DFT results

Cu substituting for Zn in RbNaZnS2 in C2/c (1 in 6) was studied in DSH (remark: doubtful), where its calculated largest energy gap near the Fermi level equals 4.471 eV.
Vac_Zn^{0} (site 2 of 2) in monoclinic cadmium zinc sulfide (Cd2ZnS3) in Cm (36-atom cell, from the pure elements) was studied in DFT (PBEsol) (remark: doubtful), where its E_f equals 4.1 eV.
Within DFT (r2SCAN), Nb24Al27Co in R-3m is found to have an a-axis lattice constant of 10.33 Å and a c-axis lattice parameter of 27.26 Å.
Within HISS, orthorhombic ordered CaNbSn0.75Ge0.25 in Amm2 (remark: doubtful: it includes the strain energy of another functional's geometry) is found to have a mixing energy relative to CaNbGe and CaNbSn in the I4/mmm structure of 9.617 meV per atom.
Within r2SCAN+D3(BJ)-ATM+SOC, a neutral S-on-Hf antisite in HfNbPtS6 in P3m1 (36-atom cell, from the pure elements) (remark: doubtful: it includes the strain energy of another functional's geometry) is found to have an E_f of 7.1 eV.
The (100) surface of K3OBr in P4/mbm (7.3 Å film) was studied in DFT (r2SCAN), where its electron affinity equals 0.7 eV.
Within hybrid DFT (HSE06), monoclinic barium scandium copper selenide (BaScCuSe3) in P21/m is found to have a calculated largest energy gap near the Fermi level of 1.320 eV and a calculated E_LUMO − E_HOMO of 1.320 eV.
monoclinic ordered Y2NBr2.5Cl0.5 in Cm was studied in DFT (r2SCAN), where its average distance from Cl to its 3 nearest neighbors equals 2.771 Å and its average distance from Br to its 3 nearest neighbors equals 2.947 Å.
Vac_Sc^{0} (next to 2 As and 3 S) in monoclinic Sc8As4S3 in C2/m (30-atom cell) was studied in AM05, where its density of states N(E) averaged over approximately E_F ± 0.4 eV equals 0.416 states/eV per atom.
Ag substituting for Pt (site 3 of 5) in Pt12Ni3Cu in P4/mmm (8.33% Ag) was studied in DFT (LDA), where its density of states N(E) averaged over approximately E_F ± 0.4 eV equals 1.339 states/eV per atom, its spin polarization ratio near the Fermi energy equals -15.49 % and its largest atomic spin magnetic moment equals 0.553 Bohr magnetons.
As_Au in cubic intermetallic AuIn2 in Fm-3m (1 in 8) was studied in HSEsol, where its density of states N(E) averaged over approximately E_F ± 0.4 eV equals 0.294 states/eV per atom.
Within hybrid DFT (HSE06), the (11-20) surface of BeCd2ZnS4 in R3m (9.6 Å film) is found to have an ionization potential (IP) of 6.6 eV.
trigonal RbFeS2O8 in P-3 was studied in EV93 (remark: not the ground state), where its largest atomic spin magnetic moment equals 4.098 Bohr magnetons.
tetragonal intermetallic Mg4LaIr2 in P42/mnm was studied in PET-OMat-S (machine-learned potential), where its G_H equals 28.81 GPa, its Young's modulus (Voigt–Reuss–Hill average) equals 76.48 GPa, its C11 equals 101.4 GPa, its C12 equals 45.09 GPa, its C13 equals 68.90 GPa and its C33 equals 106.2 GPa.
Vac_Sc^{0} (site 2 of 3) in orthorhombic Sc5As4Se in Immm (30-atom cell, from the pure elements) was studied in DFT (PBEsol), where its E_f equals 4.6 eV.
Within HSE06+D3, a free-standing 2D crystal of rhombohedral Mg2SeI2 in R-3m (3 layers) is found to have an ionization potential (IP) of 6.7 eV.